Calculated properties

Ca4Al2N (space group I41/amd), (110) surface, 5.1 Å film by HSE06 => work function Φ 2.41 eV
tetragonal Co<sub>8</sub>Sn (space group #139), (101) face, 9.7 Å thick film by r2SCAN+rVV10 => work function Φ 4.22 eV
Sc2VC2 (space group C2/c), (010) surface, 19.3 Å film by r2SCAN => work function Φ 2.97 eV
tetragonal WPtNi (space group #107), (110) face, 3.8 Å thick film by vdW-DF-C09 => work function Φ 4.61 eV
rhombohedral In<sub>2</sub>Ga<sub>2</sub>STe<sub>3</sub> (space group #160), (11-20) face, 8.3 Å thick film by AM05 => work function Φ 4.28 eV
hexagonal CaSb (space group #194), (10-10) face, 8.2 Å thick film by PBEsol => work function Φ 3.02 eV
WRu2Zn (space group P4/mmm), (110) surface, 6.5 Å film by HISS => work function Φ 4.99 eV
tetragonal SrMnPdAs<sub>2</sub> (space group #119), (100) face, 8.3 Å thick film by optB86b-vdW => work function Φ 4.13 eV
tetragonal Mg<sub>2</sub>LaPt<sub>2</sub> (space group #139), (100) face, 6.1 Å thick film by r2SCAN => work function Φ 3.53 eV
BaIrSnGe (space group P4/nmm), (100) surface, 4.2 Å film by r2SCAN => work function Φ 4.03 eV
orthorhombic CoNi<sub>2</sub> (space group #71), (001) face, 3.7 Å thick film by HSE06 (remark: doubtful: the cells may be in different spin or electronic states, so their differences needn't come from the stated change) => work function Φ 3.94 eV
VTaCSe<sub>2</sub>, sheet by HSE06 (remark: doubtful) => work function Φ 4.90 eV
monoclinic V<sub>7</sub>W<sub>2</sub>Mo<sub>2</sub> (space group #12), (001) face, 17.1 Å thick film by r2SCAN => work function Φ 4.15 eV
LaO, (110) film, about 10 Å thick, with Lu for the outermost La by r2SCAN => work function Φ 2.93 eV
Sc2TiMnSi2 (space group P-4m2), (001) surface, 21.1 Å film by LDA => work function Φ 3.12 eV
InGeTe<sub>3</sub>, phosphorus incorporated on the tellurium sublattice (P<sub>Te</sub>) in a sheet, 16.7% P-doped by PBEsol+D3 (remark: doubtful) => work function Φ 5.18 eV